Computed values

- InGaZnO4 in the amorphous phase, O atom (bonded to 1 In and 2 Ga; 1.70 Å from the defect) at interstitial H (charge +1; as a hydroxyl; nearest metals Ga at 2.5 Å, Zn at 2.5 Å, Zn at 2.7 Å, Ga at 2.8 Å and Ga at 3.0 Å): DFT (r2SCAN) (remark: such values missed their lab check; a learned potential made the glass; includes a lasting rearrangement of the glass) C_Q(¹⁷O) -4.77 MHz, quadrupole asymmetry parameter η 0.57